Calculated properties

SevenNet-0 (machine-learned potential) run on rhombohedral AgErS2 (R-3m) finished: V/N = 21.4 Å³/atom
r2SCAN+rVV10 run on triclinic BiTeH (P-1) finished: B_0 = 20 GPa
AK13 run on monoclinic Ba2SnS3 (C2/c) finished: electron effective mass = 1.20 m₀
r2SCAN+D3(BJ) run on tetragonal CuInI4 (I-4) finished: calculated bandgap = 1.60 eV
DFT (r2SCAN) run on cubic ZrMoZn4 (F-43m), biaxially strained by +1% in the (111) plane (remark: without LO-TO splitting) finished: highest optical phonon frequency at Γ = 315 cm⁻¹
rVV10 run on monoclinic Bi4Se4IBr3 (Cm) finished: hole effective mass (harmonic mean over directions) = 1.465 m₀, shear modulus (VRH average) = 10.72 GPa, E_Hill = 27.84 GPa, maximum phonon frequency at Γ (simulation cell) = 167.9 cm⁻¹, enthalpy of mixing ΔH_mix from the P21/m end members BiSeI and BiSeBr = 1.798 meV/atom, Poisson's ratio (Voigt–Reuss–Hill average) = 0.299
TPSS run on orthorhombic TiRuPdPt (Pmmm) finished: V/N = 14.5 Å³/atom
r2SCAN+rVV10 run on CuAu3F8 (C2/m) finished: magnetization M = 0.00 μB/atom
DFT-PBEsol run on tetragonal WPtAu (P4/nmm) finished: elastic stiffness c33 = 315.1 GPa, elastic stiffness c44 = 52.87 GPa, Poisson's ratio (Voigt–Reuss–Hill average) = 0.373, aggregate compressional wave velocity V_P = 4.069 km s⁻¹, isotropic aggregate V_S = 1.833 km s⁻¹, Debye temperature from elastic constants = 245.0 K
hybrid DFT (HSE06) run on CaCdAl8O14 (C2) finished: formation enthalpy = -2.99 eV atom⁻¹
r2SCAN+D3(BJ)-ATM run on rhombohedral Cd2Zn5Se7 (R3m) (remark: doubtful: it includes the strain energy of another functional's geometry) finished: formation enthalpy = -0.78 eV atom⁻¹
PET-OMAD-S (machine-learned potential) run on SiC (Cm), at 3 GPa finished: minimum optical phonon frequency ω_min at the Γ point (imaginary modes negative) = 228.7 cm⁻¹
DFT-PBEsol run on cubic Sc3PtO (Pm-3m) finished: electronic density of states near the Fermi level (within about 0.2 eV) = 1.160 states/eV per atom, shear modulus (VRH average) = 52.12 GPa, E_Hill = 139.1 GPa, elastic stiffness c11 = 211.8 GPa, elastic stiffness c12 = 104.3 GPa, elastic stiffness c44 = 51.08 GPa
PBEsol+D3(BJ) run on trigonal In2Al4P5Sb (P3m1) finished: calculated smallest direct gap = 0.562 eV
HSE06+D3(BJ) run on SrMnAs (P4/nmm) (remark: not the ground state; doubtful: it relaxed to a cell whose proportions differ from the given one's by over 8%) finished: magnetization M = 1.34 μB/atom
hybrid DFT (HSE06) run on monoclinic BaSb (C2/m) (remark: doubtful: it includes the strain energy of another functional's geometry) finished: formation enthalpy = -1.10 eV atom⁻¹